* cubic Cs2InVBr6 (Fm-3m): r²SCAN+U+rVV10 n(Cs 5p) per atom summed over filled states 6.0, occupied Cs 5p band centre relative to the VBM -8.17 eV, n(In 5s) per atom summed over filled states 1.8, occupied In 5s band centre relative to the VBM -2.65 eV, n(In 5p) per atom summed over filled states 1.0, n(V 3d) per atom summed over filled states 3.5
* tetragonal SrY4Mg5 (P4/mmm): DFT (r2SCAN) saturation magnetisation μ_0M_s 0.012 T, spin polarization at E_F -4 %
* monoclinic Ti2Nb5Mo4 (C2/m): DFT (r2SCAN) ΔE_f -0.1 eV/atom
* monoclinic KNp(AsO4)2 (C2/m): DFT (r2SCAN) E_above_hull 42 meV per atom, cohesive energy of the solid 4.80 eV/atom, density 4.40 g/cm3, spin-orbit-corrected formation energy per atom -2.005 eV/atom
* ErAu (Cmcm): DFT (r2SCAN) total DOS at the Fermi energy calculated with SOC 0.64 per eV per atom
* rhombohedral Sc3In3TiS8 (R-3m): DFT (r2SCAN) ΔE_f -1.5 eV/atom
* monoclinic CH5S (Cc): r²SCAN+rVV10 average volume per atom 11 Å3/atom
* tetragonal plutonium(V) fluoride (PuF5) (I4/m): r²SCAN+rVV10 ΔE_f -3.4 eV/atom